Calculated properties

[DFT (PBEsol)] YPt4CuGa2 (space group P4/mmm), on the lattice of YRh4CuGa2: calculated bandgap energy = 0.00 eV
[HSE12s] MoPt (space group P4/mmm): calculated bandgap energy = 0.00 eV
[HSE06 hybrid DFT] Al4Si (space group I4/m): calculated bandgap energy = 0.00 eV
[DFT (PBEsol)] MgPd2O3 (space group C2/m), keeping the MgNi2O3 lattice: calculated bandgap energy = 0.00 eV
[PBEsol+D3(BJ)] GaAl2As2Sb (space group Imm2), +2.4% (010) biaxial strain: calculated bandgap energy = 0.95 eV
[r2SCAN meta-GGA] MgS (space group Pmmn): calculated bandgap energy = 4.04 eV
[HSE06 hybrid DFT] SrCaAuAg (space group Amm2): calculated bandgap energy = 0.00 eV
[HSE06 hybrid DFT] Sr2Mg3O5 (space group Immm): calculated bandgap energy = 3.34 eV
[HSE06 hybrid DFT] RbNaCdF6 (space group P312) (remark: doubtful: a missing or small moment may come from starting with too little spin, or none): calculated bandgap energy = 0.00 eV
[HSE06 hybrid DFT] Sc3Hf2AlRh6 (space group Immm), -2.4% (010) biaxial strain: calculated bandgap energy = 0.00 eV
[HSE06 hybrid DFT] Ba3Ca3Sr2Ta4O18 (space group P-6): calculated bandgap energy = 5.41 eV
[v2-sregTM] L12 CrNi3: calculated bandgap energy = 0.00 eV